Computed values

At the rVV10 level, Lu2CCl2 in R-3m shows a lowest optical phonon at the zone centre (negative if imaginary) of 87.47 cm⁻¹.

According to r2SCAN, HfAuAl in F-43m, no. 216 has a lowest optical phonon at the zone centre (negative if imaginary) of 163.3 cm⁻¹, a mean lattice thermal conductivity at 300 K of 30.27 W/(m K) and a mean lattice thermal conductivity at 300 K with a single isotope of each element of 30.52 W/(m K).

At the PBEsol level, Ir3Ga2Al in P4/mmm, no. 123 ((001) in-plane biaxial strain of +1.5%, no out-of-plane cell relaxation) shows a lowest optical phonon at the zone centre (negative if imaginary) of 65.41 cm⁻¹.

According to HSE06, chalcopyrite silver gallium ditelluride (shear strain of +1.2% between the [100] and [001] directions) has a lowest optical phonon at the zone centre (negative if imaginary) of 33.19 cm⁻¹.

At the MACE-MPA-0 (machine-learned potential) level, In3GaP2Sb2 in C2 shows a lowest optical phonon at the zone centre (negative if imaginary) of 52.96 cm⁻¹.

At the r2SCAN level, HfMn2Pt9 in P-3m1, no. 164 shows a lowest optical phonon at the zone centre (negative if imaginary) of 78.76 cm⁻¹.

According to PBEsol, HfWO4 in I4_1md, no. 109 has a lowest optical phonon at the zone centre (negative if imaginary) of 70.07 cm⁻¹.

At the PBEsol level, MgScGe2 in P4/mmm, no. 123 shows a lowest optical phonon at the zone centre (negative if imaginary) of 117.2 cm⁻¹.

According to r2SCAN, Cs2K3LiF6 in C2 has a lowest optical phonon at the zone centre (negative if imaginary) of -124.5 cm⁻¹, a mean electronic relative permittivity of 2.074 and a long-wavelength refractive index (mean over directions) of 1.440.

According to r2SCAN, TaAu in P4/nmm, no. 129 (uniaxial strain ∥ [100]: +1.2%) has a lowest optical phonon at the zone centre (negative if imaginary) of 43.75 cm⁻¹.

At the r2SCAN level, InYO2 in R-3m shows a lowest optical phonon at the zone centre (negative if imaginary) of 66.22 cm⁻¹.

At the PBEsol level, TiRu2NiAl2 in Cmmm, no. 65 shows a lowest optical phonon at the zone centre (negative if imaginary) of 159.4 cm⁻¹.

At the r2SCAN level, Fr2CaTe2 in Ibam, no. 72 shows a lowest optical phonon at the zone centre (negative if imaginary) of 26.01 cm⁻¹, a mean electronic relative permittivity of 3.780 and a long-wavelength refractive index (mean over directions) of 1.944.

According to r2SCAN, manganese disilicide (MnSi2) in I4/mcm, no. 140 has a lowest optical phonon at the zone centre (negative if imaginary) of 122.5 cm⁻¹.

According to PBEsol, H4FeO2Br2 in C2/m, no. 12 has a lowest optical phonon at the zone centre (negative if imaginary) of 36.14 cm⁻¹.

According to r2SCAN, Zr3SiSe in Cmcm, no. 63 (+2.4% biaxial strain parallel to (001)) has a lowest optical phonon at the zone centre (negative if imaginary) of 69.09 cm⁻¹.

According to PET-OMAD-S (machine-learned potential), LiSnAs in R-3m (-2% biaxial strain in the (10-10) plane) has a lowest optical phonon at the zone centre (negative if imaginary) of 66.44 cm⁻¹.

At the r²SCAN+D4 level, Ba6Se3TeS2 in C2/m, no. 12 (-3% biaxial strain parallel to (001)) shows a lowest optical phonon at the zone centre (negative if imaginary) of 49.36 cm⁻¹, a mean electronic relative permittivity of 4.901 and a long-wavelength refractive index (mean over directions) of 2.214.

At the HISS level, Rh3NiGa2 in P-3m1 shows a lowest optical phonon at the zone centre (negative if imaginary) of 153.8 cm⁻¹.

According to r2SCAN, L12 VRh3 (uniaxial strain ∥ [001]: -1.2%) has a lowest optical phonon at the zone centre (negative if imaginary) of 128.9 cm⁻¹.

At the r²SCAN+D3(BJ) level, As4Se3 in R-3m (at 6 GPa) shows a lowest optical phonon at the zone centre (negative if imaginary) of 46.75 cm⁻¹.

According to PBEsol, La5AgS8 in F-43m, no. 216 has a lowest optical phonon at the zone centre (negative if imaginary) of 32.63 cm⁻¹.

At the CHGNet 0.3.0 (machine-learned potential) level, Al2In2PAs3 in C2/m, no. 12 (+2.4% biaxial strain parallel to (001)) shows a lowest optical phonon at the zone centre (negative if imaginary) of -233.3 cm⁻¹.

According to HSE06, Ti4IrAu in P4/mmm, no. 123 has a lowest optical phonon at the zone centre (negative if imaginary) of 74.66 cm⁻¹.